Computed values

HSE06 hybrid DFT run on tetragonal Sc2TiNi9 (P4/mmm, No. 123), neutral B_i center, 48 atoms per supercell finished: average DOS within approximately ±0.4 eV of the Fermi level = 0.400 states/eV per atom
HSE06 hybrid DFT run on tetragonal W2RhAl5 (P4/mmm, No. 123), neutral Al_Rh center, 32 atoms per supercell finished: average DOS within approximately ±0.4 eV of the Fermi level = 0.322 states/eV per atom
N12 run on rhombohedral Ca4Pt3Ag (R-3m, No. 166), neutral Ca_Pt center (8-fold site), 32 atoms per supercell finished: average DOS within approximately ±0.4 eV of the Fermi level = 0.413 states/eV per atom
HSE12s run on Pd2NiAu (P4/mmm) (remark: doubtful: it relaxed to a cell whose proportions differ from the given one's by over 8%) finished: average DOS within approximately ±0.4 eV of the Fermi level = 0.246 states/eV per atom, spin polarization ratio near the Fermi energy = -20.29 %, maximum atom-resolved spin moment = 1.692 Bohr magnetons
r2SCAN meta-GGA run on Mn4As6S3 (R3m), Ge substituting for As (site 2 of 4), 1 in 12 finished: average DOS within approximately ±0.4 eV of the Fermi level = 0.443 states/eV per atom
HISS run on tetragonal MgSc3Ru2 (P4/mmm, No. 123), Ag_Mg center, 25% Ag doping finished: average DOS within approximately ±0.4 eV of the Fermi level = 0.437 states/eV per atom
HSE06 hybrid DFT run on Y5InAl4 (P4/mmm), neutral Y vacancy (site 1 of 3), 40-atom cell finished: average DOS within approximately ±0.4 eV of the Fermi level = 0.414 states/eV per atom
PBEsol+D3(BJ) run on tetragonal BaBi4O6Br2 (I4/mmm, No. 139), Cl_O center (next to 2 Bi), 1 out of 12 (remark: doubtful) finished: average DOS within approximately ±0.4 eV of the Fermi level = 0.083 states/eV per atom
DFT (PBEsol) run on rhombohedral Sr2PtPd3 (R-3m, No. 166), Ga_Pt center, 1 out of 4 finished: average DOS within approximately ±0.4 eV of the Fermi level = 0.468 states/eV per atom
rev-vdW-DF2 run on orthorhombic Ba2AuAg3Sn4 (C222, No. 21), Cs_Ba center, 1 out of 6 finished: average DOS within approximately ±0.4 eV of the Fermi level = 0.485 states/eV per atom
DFT (PBEsol) run on tetragonal SrLaRh5As2 (P4/mmm, No. 123) finished: average DOS within approximately ±0.4 eV of the Fermi level = 0.514 states/eV per atom
r2SCAN meta-GGA run on AlB2-type magnesium diboride, Be_Mg center, 1 out of 24 finished: average DOS within approximately ±0.4 eV of the Fermi level = 0.204 states/eV per atom
DFT (PBEsol) run on triclinic Pb3Sn2HgTe6 (P-1, No. 2), Bi_Te center (next to 3 Pb and 3 Sn), 1 out of 18 finished: average DOS within approximately ±0.4 eV of the Fermi level = 0.333 states/eV per atom
DFT-LDA run on Ni4Ga3Ge (R3) finished: average DOS within approximately ±0.4 eV of the Fermi level = 0.290 states/eV per atom
HSE12s run on Nb2Pt9Au (P4/mmm), neutral H interstitial, 24-atom cell finished: average DOS within approximately ±0.4 eV of the Fermi level = 0.239 states/eV per atom
DFT (PBEsol) run on tetragonal HfZrTi2N4 (P4/mmm, No. 123) finished: average DOS within approximately ±0.4 eV of the Fermi level = 0.423 states/eV per atom